Computed values

We ran r2SCAN on W2MoSe6 (tungsten molybdenum selenide) in P-62m, No. 189 and found that its heat of formation is -0.7 eV atom⁻¹.

We ran r²SCAN+rVV10 on Hg2SnF6 in C2/m and found that its heat of formation is -2.1 eV atom⁻¹.

We ran r2SCAN on KW2O6 (potassium tungsten oxide) in P4/m, No. 83 and found that its heat of formation is -2.4 eV atom⁻¹.

We ran r2SCAN on tin(II) fluoride (SnF2) in P4/nmm, No. 129 and found that its heat of formation is -2.3 eV atom⁻¹. In the lab, SnF2 (monoclinic, C2/c) shows a formation enthalpy of -649 kJ/mol.

We ran HSE06 on LiNbO3-type ZnTiO3 in R3c and found that its heat of formation is -2.5 eV atom⁻¹. When ZnTiO3 (R-3) is measured, the formation enthalpy is -309.1 kcal/mol, or -2.681 eV/atom (298 K).

We ran r2SCAN on Mg2NiH4 in I-42m and found that its heat of formation is -0.3 eV atom⁻¹.

When K2TeSe4 in C2/m, No. 12 is calculated with r²SCAN+rVV10, the heat of formation is -0.7 eV atom⁻¹.

We ran r²SCAN+rVV10 on Be2SbI in I-42d and found that its heat of formation is 0.0 eV atom⁻¹.